According to PET-OMAD-S (machine-learned potential), triclinic ruthenium tetraphosphide has a formation energy of -0.52 eV atom⁻¹.
At the LAK level, GaAlAsSb [R3m] (+1% uniaxial strain along [0001]) shows a calculated min. direct gap of 1.091 eV.
According to EAM (force field), NiFe [R$\bar{3}$m] has a relative total energy (C2/m phase taken as zero) of -11.79 meV per atom.
At the TPSS level, a freestanding sheet of Sb$_6$STe$_8$ shows an ionisation energy of 4.89 eV.
At the vdW-DF level, hafnium zirconate [P$\bar{4}$m2] (under 9 GPa) shows an average volume per atom of 11.3 Å3/atom.
At the DFT (PBEsol) level, In3AlN4 [R3m] (-2% biaxial strain in the (10-10) plane) shows a c of 33.09 Å, a crystal density of 6.385 g/cm^3, a mean nearest-neighbour distance of 2.035 Å, a d$_{min}$(N–first shell) of 1.849 Å, a longest center-to-vertex distance in the N coordination polyhedron of 2.160 Å and a (10$\bar{1}$0) out-of-plane strain of 1.844 %.
At the LAK level, La$_2$FeAlO$_6$ [P4/mmm] shows a magnetic moment per atom of 0.24 μB per atom.
At the r2SCAN meta-GGA level, Mn$_2$PI [P3m1] (remark: doubtful: it includes the strain energy of another functional's geometry) shows a formation energy of -0.40 eV atom⁻¹.
At the GFN1-xTB (tight binding) level, NbPtSe4 [P2/m] shows an average volume per atom of 18.2 Å3/atom.
At the GW (G₀W₀@PBEsol) level, cubic diamond (carbon) shows a calculated min. direct gap of 7.345 eV. In experiments on C (Fd-3m), the smallest direct gap is 7.2 eV (diamond, 298 K).
According to r2SCAN meta-GGA, CdZn$_4$S$_5$ [P3m1] ((0001) plane strained biaxially by -1%) has a (0001) out-of-plane strain of 0.626 %.
According to DFT (PBE), SrPbHf$_2$O$_6$ [P4/mmm] has a crystal density of 8.643 g/cm^3, a mean nearest-neighbour distance of 2.246 Å, a lattice constant a of 4.156 Å, a c of 8.317 Å and an average of the 6 shortest interatomic distances from the Hf site of 2.079 Å.